First-principles data

At the r²SCAN+rVV10+SOC level, rhombohedral CS14 (space group R-3m) shows a harmonic average of the effective mass of holes over crystal directions of 2.612 m0. At the SCAN level, trigonal Bi2SiN2O2 (space group P-3m1) (using the Bi2CN2O2 cell parameters) shows a harmonic average of the effective mass of holes over crystal directions of 0.995 m0 and a median optical transition energy of 4.580 eV. According to mTASK, rhombohedral WMoO6 (space group R3m) ((0001) in-plane biaxial strain of -1.5%) has a harmonic average of the effective mass of holes over crystal directions of 1.594 m0. At the r2SCAN level, orthorhombic MgZn5O6 (space group C222) ((010) in-plane biaxial strain of +1.6%) shows a harmonic average of the effective mass of holes over crystal directions of 0.667 m0, an elastic strain energy of 1.840 meV atom⁻¹ and an average in-plane normal stress (+ tensile, − compressive) of 1.573 GPa. At the r²SCAN+rVV10 level, monoclinic Bi3GaS3Te3 (space group Pm) (using the Bi3SbS3Te3 cell parameters) shows a harmonic average of the effective mass of holes over crystal directions of 0.500 m0. According to PBEsol, Au2HgSiSSe3 (space group Cm) (remark: doubtful) has a harmonic average of the effective mass of holes over crystal directions of 0.456 m0. According to MGGAC, rhombohedral Be2Mg3Se2Te3 (space group R3m) has a harmonic average of the effective mass of holes over crystal directions of 0.576 m0. At the rVV10 level, monoclinic C5H5ClISb (space group P21/m) shows a harmonic average of the effective mass of holes over crystal directions of 0.828 m0. At the r²SCAN+rVV10 level, triclinic C12H12Cl4N2Ni (space group P-1) (remark: doubtful) shows a harmonic average of the effective mass of holes over crystal directions of 4.050 m0. According to rev-vdW-DF2, Mo2SSe2Te (space group P3m1) (+1% biaxial strain in the (0001) plane) has a harmonic average of the effective mass of holes over crystal directions of 0.941 m0, an elastic strain energy of 2.485 meV atom⁻¹ and an average in-plane normal stress (+ tensile, − compressive) of 1.991 GPa. According to PBEsol, rhombohedral CuGaSi2O6 (space group R3) ((0001) in-plane biaxial strain of -2%) (remark: doubtful) has a harmonic average of the effective mass of holes over crystal directions of 4.997 m0. At the r2SCAN level, RbNaZnO2 (space group C2/c) shows a harmonic average of the effective mass of holes over crystal directions of 1.619 m0. At the r2SCAN level, rhombohedral LiLa2NbO6 (space group R3) (remark: doubtful) shows a harmonic average of the effective mass of holes over crystal directions of 1.527 m0. At the r²SCAN-L level, monoclinic Cs5AuCl4 (space group C2/m) shows a harmonic average of the effective mass of holes over crystal directions of 4.932 m0. At the GLLB-SC level, trigonal MgZn5Se2Te4 (space group P3m1) ((0001) in-plane biaxial strain of -1.2%) shows a harmonic average of the effective mass of holes over crystal directions of 0.324 m0. According to LAK, C4H6Te2 (space group Fdd2) (remark: doubtful) has a harmonic average of the effective mass of holes over crystal directions of 2.760 m0.